Simulation summary

Q: What does HSE06 on r2SCAN geometries give for an In atom (bonded to 5 O at 2.04 to 2.18 Å) in amorphous InGaO_x (In/Ga = 2/1) (non-defective cell, melt-quench realization 7) (remark: such values missed their lab check, which had only other elements; a learned potential made the glass; the sign means little, as η is near 1)?
A: The quadrupole coupling constant C_Q of ¹¹⁵In is 181 MHz.

Task: estimate the HSE06 result for Mg on Si's site next to Sn on Si's site in α-quartz SiO2 (space group P3221) (in its lowest form at each charge) (remark: not checked against measurements).
Answer: (2−/−) defect level above the top of the valence band 3.23 eV, rate of change with pressure of ET − EV for the (-1/-2) level 65 meV/GPa and pressure coefficient of EC − ε(-1/-2) 40 meV/GPa

Q: What does PW6B95-D3(BJ)//ωB97X-D3(BJ) give for vapor-phase GeH4 addition to MoO2Cl2 producing Mo(GeH3O)(OH)Cl2 (remark: not checked against measurements)?
A: The enthalpy of activation at 298 K (singlet pathway, from separated reactants) is 156.6 kJ mol⁻¹.

Task: estimate the BEEF-vdW on rev-vdW-DF2 geometries result for an ordered monolayer of the phosphonic acid C12H27O3P (R-PO(OH)2 → RPO3H* + ½ H2, R = dodecyl) on bare Al(111) (4.15 molecules per nm², 2 per cell) (remark: this kind of calculation missed its lab check; such changes were mostly too negative; a thicker slab binds a little more weakly).
Answer: work function change upon coating -1.62 eV

Q: What does rev-vdW-DF2 on r2SCAN+rVV10 geometries give for the reaction Si-O + HCl → Si-Cl + H-O of one molecule with one Si-O bond in borophosphosilicate glass with three B and two P to 14 Si (modelled as Si28B6P4O75) (at one 1.61 Å bond picked as typical, with the attacked Si bonded to 4 O, and the leaving O to 2 Si at an angle of 147° to the bond) (remark: not checked against measurements; the glass is a bond-switching model)?
A: The reactant complex energy with respect to the isolated molecule and the empty glass is -0.30 eV.

Q: What does PBEsol ΔSCF on HSE06 geometries give for a Ga atom (bonded to 3 N at 1.91 to 1.93 Å and 1 O at 1.99 Å; 3.9 Å from the defect's centre; 0.9 Å into the GaN from the interface at the Ga face (0001) of GaN) at an O vacancy with added H (charge +3; 2.7 Å into the amorphous Al2O3 from the interface at the Ga face (0001) of GaN) in a stack of Al2O3/GaN(0001) stack (remark: atoms' shifts narrowly missed their lab check; one small model of the interface; the glass has partly ordered; includes a wider rearrangement of the stack; atoms move off their sites; the passivant doesn't stay bonded at the defect)?
A: The EB(Ga 2p) − ⟨EB⟩(Ga 2p inside defect-free GaN) is 1.17 eV, the initial-state part of ΔEB(Ga 2p) w.r.t. the mean EB of interior sites in GaN with the defect absent is 0.96 eV and the contribution of final-state effects to the gallium 2p XPS peak shift from the mean position inside the GaN without the defect is 0.21 eV.

Task: estimate the r2SCAN+rVV10 result for a free-standing (011) film of 8 cation layers cut from polar orthorhombic (Pca21) Hf0.5Zr0.5O2 (polar axis c, Hf and Zr in alternate planes, with 1 H2O taken up on each face and 1 × (H⁺ taken off on the positive face and H⁺ added on the negative face) per 37 Å² cell) (remark: not checked against measurements; the bare film is only metastable; sensitive to the arrangement of H).
Answer: ionization potential change ΔI compared with the bare slab (bulk valence band top to vacuum level, both faces averaged) 1.01 eV

Q: What does ωB97M-V/C-PCM//B3LYP-D4 give for the aqueous cleavage of the Si-N bond of Si(NH2)(OH)2-NH2 (a cluster model of silicon nitride) by H2F3⁻ (3 further explicit waters, etchant at 1 mol/L, associative path) (remark: this method missed its lab check)?
A: The Gibbs free energy of the reactant complex relative to the separated reactants at 25 °C is -2.1 kJ mol⁻¹, the Gibbs free energy of the first transition state (Si-F bond formation and H transfer) relative to the separated reactants at 25 °C is 26.0 kJ mol⁻¹, the Gibbs free energy of the first intermediate (adduct) relative to the separated reactants at 25 °C is -32.2 kJ mol⁻¹, the Gibbs free energy change from the separated reactants to the second intermediate, an adduct, at 25 °C is -31.6 kJ mol⁻¹, the Gibbs free energy of TS2 (Si–N bond cleavage with H transfer) relative to the separated reactants at 25 °C is -21.4 kJ mol⁻¹ and the product-complex free energy at 25 °C, referenced to the free reactants is -59.1 kJ mol⁻¹.

Q: What does RPBE-D3//r2SCAN+rVV10 give for O3 adsorbed on GaN(10-10) whose surface Ga and N atoms each bind a single F and a single H, respectively (molecular adsorption, coverage 1.01 nm⁻²) (remark: not checked against measurements)?
A: The Ead (negative values indicate attraction to the surface) is -0.33 eV.

Q: What does DD-PBE0 on r2SCAN geometries give for an interstitial Sn atom in a-SiO2 with an OH:Si ratio of 1:6 (q = 0, mean over supercells) (remark: not checked against measurements; the glass is a bond-switching model; a lower path may be missing)?
A: The migration barrier over 10 Å from the lowest-energy site is 2.84 eV.

Task: estimate the PBEsol on rescaled r2SCAN geometries result for interstitial carbon paired with off-centre substitutional fluorine on the iridium site in Ir (space group Fm-3m) (periodic simulation cell of 108 sites) (remark: not checked against measurements; may include binding to the vacancy beside F; the interaction reaches far, so further shells and periodic images may matter; only an order of magnitude, with no vibrational entropy).
Answer: log10 of the equilibrium association constant K = [XY]/([X][Y]) in dilute solution at 100 °C (pair and free-solute concentrations per host atom) 19.8 and log10 of the equilibrium association constant K = [XY]/([X][Y]) in dilute solution at 400 °C (pair and free-solute concentrations per host atom) 10.9

Q: What does CCSD(T)//ωB97X-D3(BJ) give for the gas-phase insertion B(CH3)3 + SiF2 → CH3B(CH3)SiF2CH3?
A: The molar reaction enthalpy ΔrH at T = 298 K is -116.8 kJ mol⁻¹.

Q: What does HSE06 give for N on O's site next to N on O's site in monoclinic HfO2 (space group P21/c) (on the O site with 3 Hf neighbours at a mean 2.08 Å and the O site with 3 Hf neighbours at a mean 2.08 Å, net spin 0 μB at charge 0 and 1 μB at charge -1, in a metastable form at charge -1) (remark: it has rearranged away from the named sites; one charge is never the lowest (negative U); such values missed their lab check)?
A: The reorganization energy in charge state 0, from the optimized geometry of charge state -1 is 1.28 eV, the mean number of phonons emitted (Huang–Rhys factor) on relaxing in charge state 0 from the charge -1 geometry is 44, the accepting-mode phonon energy ħΩ for charge state 0, along the 0/-1 configuration coordinate is 24 meV, the reorganization energy in charge state -1, from the optimized geometry of charge state 0 is 1.05 eV, the mean number of phonons emitted (Huang–Rhys factor) on relaxing in charge state -1 from the charge 0 geometry is 36 and the accepting-mode phonon energy ħΩ for charge state -1, along the 0/-1 configuration coordinate is 24 meV.

Task: estimate the optB88-vdW on rev-vdW-DF2 geometries result for an ordered monolayer of the alcohol C12H26O (R-OH → RO* + H*, R = dodecyl, H* on a surface anion) on bare wurtzite ZnO(10-10) (remark: not checked against measurements; a small difference, which magnifies errors; at one density or more, protons moved, so the layer isn't quite the equation's product).
Answer: ΔE_rxn per additional molecule for a coverage change from 2.98 to 3.98 nm⁻² (exothermic if negative) -2.9 eV and ΔE_rxn per additional molecule for a coverage change from 3.98 to 4.47 nm⁻² (exothermic if negative) -2.5 eV

Task: estimate the RPBE result for interfacial diffusion of O at the Ru(0001)/TiN(111) coincidence interface with N-terminated TiN (16:13 surface unit cells, twist angle 13.9°, in-plane strain in TiN of 0.3% and 0.3%) (remark: the same calculation in r2SCAN missed its lab check; an idealized interface; some host atoms leave their sites in the lowest form).
Answer: E(O_i) − E(most stable O state there) 0.80 eV

Task: estimate the optB86b-vdW on r2SCAN geometries result for Ca diffusion by exchange with a vacancy in TaN (space group P-62m) (substituting for Ta, as a complex with a vacant Ta site) (remark: not checked against measurements; may not be converged with the cell's size).
Answer: binding energy of the solute–vacancy pair (positive values mean binding) -0.45 eV

Q: What does r²SCAN give for an O atom (bonded to 1 In and 2 Zn; 3.09 Å from the defect) at interstitial H (charge -1; as H on metal; nearest metals In at 1.8 Å, Ga at 1.9 Å, Zn at 2.5 Å, Zn at 3.2 Å and In at 3.3 Å) in amorphous oxide with a metal composition of In:Ga:Zn = 2:1:3 (remark: such values missed their lab check; a learned potential made the glass; usually not the lowest form at this charge; includes a lasting rearrangement of the glass)?
A: The ¹⁷O quadrupole coupling constant (C_Q) is 5.27 MHz and the asymmetry parameter η of the electric field gradient tensor is 0.47.

Task: estimate the r2SCAN+rVV10 result for one triplet O2 molecule in amorphous-phase Ga2O3 (deepest energy well in a single cell, centered 2.08 Å from the closest atom of the undisturbed matrix, with a closest O–O contact of 2.57 Å) (remark: not checked against measurements; a learned potential made the glass; the search can miss sites where the gas takes an electron or reacts).
Answer: incorporation energy E_inc (free-gas reference, negative means bound) 0.57 eV and zero-point energy (ZPE) contribution to the energy of solution 0.05 eV

Task: estimate the r2SCAN-D4/SMD//B3LYP-D4 with 12 explicit outer waters result for the dissociation of [Mn(C2H7O7P2)(H2O)4]⁺ into [Mn(C2H6O7P2)(H2O)4] and H⁺ in aqueous solution (ligand, in any protonation state: 1-hydroxyethane-1,1-diphosphonate) (remark: the same calculation in ωB97M-V/SMD missed its lab check; the method's mean absolute error on like measurements is 2.6 log units; a species often fell apart among outer waters).
Answer: ionisation constant pKa at 25 °C -0.4

Q: What does r2SCAN-D4/SMD//B3LYP-D4 give for the aqueous Hf(OH)3-OHf(OH)3 + HF2⁻ reaction (Hf–O cleavage, HfO2 cluster model) (explicit solvation by 3 further H2O, 1 mol dm⁻³ etchant, mechanism in which the metal first coordinates the new ligand) (remark: this method missed its lab check; includes the metal's uptake of water; the metal may hold too few waters; forms with a further bridge, which can be much lower, were left out)?
A: The product-complex free energy at 25 °C, referenced to the free reactants is -160.1 kJ mol⁻¹.

Task: estimate the r2SCAN+rVV10 result for the etch step (*Si)(*SiF)SiF2 + H(g) → (*SiF)SiHF2 + *Si• (H• breaking the Si-Si back bond; once the site has reacted with 1 F2) on Si(110), with one F on each top Si atom (1.25 nm² cell).
Answer: length of the newly formed Si–H bond in the product 1.47 Å

Task: estimate the r²SCAN result for a regular Al-O bond in the near-interface region of Al2SiO5 on the (0001) surface of GaN (1.4 Å into the amorphous Al2SiO5 from interface 1, the Ga face, (0001), of GaN against Al2SiO5, total charge 0, reaction: among the atoms of Al-O + HF, a step that breaks O-H, O-Al, O-Al, Al-F, Al-O and Al-F and forms O-H, Al-O, Al-F and Al-O) (remark: one path at one site in one model; an end point may not be fully relaxed; not checked against measurements).
Answer: formation energy of the initial state from the neutral site and gas-phase HF 0.25 eV

Q: What does HSE06 on r2SCAN+rVV10 geometries give for wz-AlN containing Mg and Hf at overall cation-site fractions of 25% and 25%, with both dopants limited to every other (0001) cation layer (zero stress, Al24Mg12Hf12N48 supercell, homogeneous polarization switching via the layered hexagonal phase) (remark: not checked against measurements)?
A: The activation barrier for ferroelectric switching is 44.2 meV per formula unit.

Q: What does r2SCAN ΔSCF on HSE06 geometries give for a Si atom (bonded to 1 Br at 2.22 Å and 3 Si at 2.32 to 2.40 Å; bonded to the added Br; 0.9 Å into the Si from the interface) at a Si dangling bond (backed by three Si, a model of the Pb1 centre) with added Br (charge 0; at the interface) in a stack of SiO2 layer on the (001) surface of silicon (remark: atoms' shifts narrowly missed their lab check; one small model of the interface; the frozen core made Si's shifts 12% too large in test molecules)?
A: The Si 2p core-level shift relative to the mean binding energy inside defect-free Si is 0.81 eV.

Task: estimate the B3LYP-D4/C-PCM with no outer waters result for the aqueous [Ru(C2H8N2)2(H2O)2]²⁺ ion (octahedral, singlet, ligand bound by 4 amine N; ligand, in any protonation state: ethylenediamine).
Answer: shortest Ru–N bond length to the ligand's amine N donors 2.096 Å, longest Ru–amine N bond length 2.146 Å and Ru–OH₂ distance 2.211 Å

Q: What does HSE06 give for an Al-on-Mg substitution neighboring a N-on-O substitution (AlMg–NO) in B1 MgO (charge +1, spin 1/2, about C2v symmetry, nucleus: O with 1 Al at 1.99 Å and 5 Mg at 2.10 to 2.24 Å, 2.81 Å from the atom with the most spin, mean of 4 alike)?
A: The a_iso(¹⁷O) is -1.85 MHz, the axial component of the ¹⁷O hyperfine tensor, (A∥ − A_iso)/2 is -2.57 MHz, the e²qQ/h for ¹⁷O is -1.61 MHz, the ηQ is 0.06, the spin-up minus spin-down electron count in the atom's Voronoi cell is 0.012 electrons and the integrated p spin density inside the atomic PAW sphere is 0.011 electrons.

Task: estimate the r²SCAN result for the V_Mo–B complex in AlMo3 (space group Pm-3n) (B coordinated by 11 Mo and 1 Al, one Al displaced from its lattice site onto the Mo sublattice).
Answer: smallest ħω of the three localized B modes in a rigid host lattice 25 meV, intermediate ħω of the three localized B modes in a rigid host lattice 29 meV and energy of the highest of the three local vibrational modes of B in a frozen host lattice 29 meV

Task: estimate the binary-encounter-Bethe (BEB) theory on G0W0 levels//ωB97X-D3(BJ) result for gaseous c-C3H6 (name: cyclopropane) (remark: not checked against measurements).
Answer: σ_ion (total, electron impact, 100 eV) 8.09 Å², σ_ion (total, electron impact, 200 eV) 6.36 Å², σ_ion (total, electron impact, 500 eV) 3.70 Å² and σ_ion (total, electron impact, 1000 eV) 2.23 Å²

Q: What does transition-state theory with Eckart tunneling on ωB97M-V//ωB97X-D3(BJ) give for the reaction of GaF3 with PH3 to form Ga(PH2)F2 and HF in the gas phase (remark: this method missed its lab check on rates)?
A: The common logarithm of the high-pressure limiting rate coefficient in cm³ molecule⁻¹ s⁻¹ at 100 °C is -18.8, the common logarithm of the high-pressure limiting rate coefficient in cm³ molecule⁻¹ s⁻¹ at 200 °C is -17.6, the common logarithm of the high-pressure limiting rate coefficient in cm³ molecule⁻¹ s⁻¹ at 300 °C is -16.8 and the common logarithm of the high-pressure limiting rate coefficient in cm³ molecule⁻¹ s⁻¹ at 400 °C is -16.2.

Q: What does r2SCAN+rVV10 on r2SCAN geometries give for an excess Ti atom in non-crystalline Al2O3 (q = +3, mean over supercells) (remark: not checked against measurements; a learned potential made the glass; a lower path may be missing)?
A: The migration barrier over 10 Å from the lowest-energy site is 4.22 eV.

Q: What does r2SCAN+rVV10 give for the reaction Si-O + NH3 → Si-NH2 + H-O of one molecule with one Si-O bond in amorphous-phase Hf2Si2O5N2 (single Si–O bond (1.61 Å) selected for a low-lying transition state, with the Si under attack coordinated by 3 O + 1 N and the leaving O coordinated by 1 Si + 1 Hf, angle to the bond 166°) (remark: barely checked against measurements; a learned potential made the glass; other bonds change too; probably about 0.2 eV too low, to judge by coupled cluster on molecules; the search is unsure in glasses with a metal; the highest of 2 saddles; includes the molecule's move from another atom, where it may react more easily; the attacked bond doesn't fully break; a higher saddle may lie on the way)?
A: The transition-state energy above the molecule's lowest state beside the bond is 1.21 eV.

Task: estimate the RPBE on rescaled r2SCAN geometries result for decohesion at a (100) layer of calcium atoms substituting for copper in Cu (space group Fm-3m) (3.92 Ca atoms/nm² (1 per 4 primitive surface cells), charge-neutral supercell, cleaved between atomic layers 1.79 Å apart) (remark: the same calculation in r2SCAN missed its lab check).
Answer: change in relaxed work of separation per Ca atom (bulk-to-surface segregation energy, negative if embrittling) -2.10 eV and relative change in relaxed cleavage energy compared with the pristine crystal -50.1 %